First-principles data

At the r²SCAN+U level, B2Fe3O7 (P-1) shows a volume of 12.8 Å³ per atom. According to r²SCAN+U, LiSrLa3MnO8 (Amm2) has a volume of 13.1 Å³ per atom.